Simulation summary

Calculations on Ge on Si's site next to Si on C's site in 4H-SiC (P63mc) (on the hexagonal site of Si and the quasi-cubic site of C, net spin 1 μB at charge +1 and 0 μB at charge 0) with DD-r2SCAN (remark: the same atoms are lower as another defect; from an extrapolated curve; such barriers missed their lab check, and real ones can be far lower) yield a classical hole capture barrier at charge 0 from the configuration coordinate diagram of 0.02 eV.
With HSE06, we obtain for a complex of a substitutional Li impurity at the Ga site and a substitutional Al impurity at the Ga site in GaN (gallium nitride) (net spin 1 μB at charge -1 and 0 μB at charge -2) (remark: the carrier changes its orbital on the way; from an extrapolated curve; such barriers missed their lab check, and real ones can be far lower) a classical hole capture barrier at charge -2 from the configuration coordinate diagram of 0.15 eV.
Calculations on a complex of a Li interstitial defect and a substitutional Ti impurity at the Hf site in monoclinic HfO2 (#14) (net spin 0 μB at charge +1 and 1 μB at charge 0) with HISS (remark: the host also self-traps holes; such barriers missed their lab check, and real ones can be far lower) yield a classical hole capture barrier at charge 0 from the configuration coordinate diagram of 1.88 eV and a hole capture barrier from Marcus theory (initial charge state 0) of 1.17 eV.
With HISS, we obtain for Pd on Ga's site in beta-Ga2O3 (C2/m) (on the Ga site with 6 O neighbours at a mean 2.00 Å, net spin 1 μB at charge 0 and 2 μB at charge -1) (remark: such barriers missed their lab check, and real ones can be far lower) an Eb,n (classical, CC diagram, q = 0 before capture) of 0.03 eV and a Marcus activation energy for electron capture by the defect in charge state 0 of 0.04 eV.
With DD-r2SCAN, we obtain for a substitutional Cr impurity at the Hf site in HfZrO4 (hafnium zirconium oxide) (#7) (net spin 2 μB at charge 0 and 3 μB at charge -1) (remark: the host also self-traps holes; such barriers missed their lab check, and real ones can be far lower) a classical hole capture barrier at charge -1 from the configuration coordinate diagram of 0.12 eV and a hole capture barrier from Marcus theory (initial charge state -1) of 0.05 eV.
Calculations on Ge on Si's site next to Pt on Si's site in diamond cubic Si (Fd-3m) (net spin 0 μB at charge +2 and 1 μB at charge +1) with DD-r2SCAN (remark: the pair isn't bound at some charges; the carrier changes its orbital on the way; from an extrapolated curve; such barriers missed their lab check, and real ones can be far lower) yield an Eb,n (classical, CC diagram, q = +2 before capture) of 1.81 eV.
With DD-r2SCAN, we obtain for a complex of interstitial O and a H interstitial defect in bixbyite In2O3 (net spin 1 μB at charge 0 and 0 μB at charge -1) (remark: one charge is never the lowest (negative U); such barriers missed their lab check, and real ones can be far lower) an Eb,n (classical, CC diagram, q = 0 before capture) of 0.00 eV and a Marcus activation energy for electron capture by the defect in charge state 0 of 0.00 eV.
With HSE06, we obtain for a substitutional C impurity at the B site in B1 N1 (#216) (net spin 0 μB at charge +1 and 1 μB at charge 0) (remark: one charge is never the lowest (negative U); from an extrapolated curve; such barriers missed their lab check, and real ones can be far lower) an Eb,n (classical, CC diagram, q = +1 before capture) of 0.35 eV, a Marcus activation energy for electron capture by the defect in charge state +1 of 0.28 eV and a hole capture barrier from Marcus theory (initial charge state 0) of 1.34 eV.
Calculations on Al on Sn's site in rutile SnO2 (P42/mnm) (net spin 2 μB at charge +1 and 1 μB at charge 0) with HSE06 (remark: from an extrapolated curve; such barriers missed their lab check, and real ones can be far lower) yield a classical hole capture barrier at charge 0 from the configuration coordinate diagram of 0.16 eV and a hole capture barrier from Marcus theory (initial charge state 0) of 0.15 eV.
With DD-r2SCAN, we obtain for a substitutional Cu impurity at the Ti site in rutile (TiO2) (net spin 1 μB at charge -2 and 0 μB at charge -3) (remark: a lower electronic state was found; depends on the cell's size; the host also self-traps holes; from an extrapolated curve; such barriers missed their lab check, and real ones can be far lower) a classical hole capture barrier at charge -3 from the configuration coordinate diagram of 1.68 eV.
With HISS, we obtain for Ge on La's site in hexagonal La2O3 (P-3m1) (net spin 1 μB at charge 0 and 0 μB at charge -1, in a metastable form at charge -1) (remark: one charge is never the lowest (negative U); one vibration describes it poorly; such barriers missed their lab check, and real ones can be far lower) an Eb,n (classical, CC diagram, q = 0 before capture) of 0.06 eV and a Marcus activation energy for electron capture by the defect in charge state 0 of 0.04 eV.
Calculations on N on O's site in rutile GeO2 (P42/mnm) (net spin 0 μB at charge +5 and 1 μB at charge +4, in a metastable form at charge +4) with HSE06 (remark: it has rearranged away from the named sites; the same atoms are lower as another defect; an unsure charge correction; from an extrapolated curve; such barriers missed their lab check, and real ones can be far lower) yield an Eb,n (classical, CC diagram, q = +5 before capture) of 0.02 eV, a Marcus activation energy for electron capture by the defect in charge state +5 of 0.00 eV and a hole capture barrier from Marcus theory (initial charge state +4) of 0.22 eV.
Calculations on a substitutional N impurity at the O site in theta-Al2O3 (on the O site with 4 Al neighbours at a mean 1.93 Å, net spin 1 μB at charge 0 and 0 μB at charge -1, in a metastable form at charge 0) with HSE06 (remark: the carrier changes its orbital on the way; such barriers missed their lab check, and real ones can be far lower) yield an Eb,n (classical, CC diagram, q = 0 before capture) of 1.35 eV, a Marcus activation energy for electron capture by the defect in charge state 0 of 1.49 eV and a hole capture barrier from Marcus theory (initial charge state -1) of 0.02 eV.
Calculations on a complex of a substitutional O impurity at the N site and a substitutional Al impurity at the Si site in β-Si3N4 (on the N site with 3 Si neighbours at a mean 1.73 Å, net spin 0 μB at charge 0 and 1 μB at charge -1) with r²SCAN (remark: one charge is never the lowest (negative U); one vibration describes it poorly; from an extrapolated curve; such barriers missed their lab check, and real ones can be far lower) yield an Eb,n (classical, CC diagram, q = 0 before capture) of 0.92 eV, a Marcus activation energy for electron capture by the defect in charge state 0 of 0.52 eV and a hole capture barrier from Marcus theory (initial charge state -1) of 0.26 eV.
Calculations on Hf on In's site next to a vacancy of Ga in InGaZnO4 (P2/m) (with its cations ordered, on the In site with 6 O neighbours at a mean 2.19 Å, net spin 2 μB at charge 0 and 1 μB at charge -1) with r²SCAN (remark: one charge is never the lowest (negative U); from an extrapolated curve; such barriers missed their lab check, and real ones can be far lower) yield an Eb,n (classical, CC diagram, q = 0 before capture) of 0.60 eV.
With HISS, we obtain for a complex of a substitutional S dopant and a substitutional C dopant in Ge (net spin 1 μB at charge +1 and 0 μB at charge 0) (remark: such barriers missed their lab check, and real ones can be far lower) an Eb,n (classical, CC diagram, q = +1 before capture) of 0.28 eV, a Marcus activation energy for electron capture by the defect in charge state +1 of 0.28 eV and a hole capture barrier from Marcus theory (initial charge state 0) of 0.19 eV.
With r²SCAN, we obtain for a complex of a vacancy on the Ge sublattice and a substitutional C impurity at the Si site in zinc-blende SiGe (an ordered alloy, net spin 1 μB at charge -1 and 0 μB at charge -2) (remark: the same atoms are lower as another defect; such barriers missed their lab check, and real ones can be far lower) an Eb,n (classical, CC diagram, q = -1 before capture) of 0.00 eV, a Marcus activation energy for electron capture by the defect in charge state -1 of 0.00 eV and a hole capture barrier from Marcus theory (initial charge state -2) of 0.62 eV.
With DD-r2SCAN, we obtain for a complex of a Li interstitial defect and a substitutional C impurity at the O site in quartz (SiO2) (#154) (net spin 1 μB at charge +2 and 2 μB at charge +1, in a metastable form at charge +2) (remark: one charge is never the lowest (negative U); it has rearranged away from the named sites; the pair isn't bound at some charges; one vibration describes it poorly; such barriers missed their lab check, and real ones can be far lower) a classical hole capture barrier at charge +1 from the configuration coordinate diagram of 0.10 eV and a hole capture barrier from Marcus theory (initial charge state +1) of 0.10 eV.